Cu₂CdSiS₂Te₂ (Fmm2) by PET-OMAD-S (machine-learned potential) -> bulk modulus 64 GPa
NiPdIn₄ (P4/mmm) by PET-OMat-S (machine-learned potential) -> bulk modulus 73 GPa
Cd3ZnSe2Te2 (Amm2) by PET-OMAD-S (machine-learned potential) -> bulk modulus 47 GPa
Ga₃Al₃TeSe₂S₃ (P31m) by MACE-MPA-0+D3(BJ) (machine-learned potential) -> bulk modulus 21 GPa
BaFeRhP₂ (I4̄m2) by HSE06 -> bulk modulus 99 GPa
CsNaZrF₆ (P312) by PET-MAD-S 1.6 (machine-learned potential) -> bulk modulus 23 GPa
half-Heusler TiNiSi by LDA -> bulk modulus 184 GPa
LuOsH₆ (R3̄m) by PBEsol -> bulk modulus 90 GPa
Mg2Cd3S4Se (Imm2) by PBEsol -> bulk modulus 57 GPa
Sr₂CuPdAl₆ (Amm2) by HSE03 -> bulk modulus 67 GPa
Sc₄PN₃ (Pm3̄m) by PBEsol -> bulk modulus 161 GPa
Mg₃Pb₄S₇ (R3̄m) by PET-MAD-S 1.6 (machine-learned potential) -> bulk modulus 64 GPa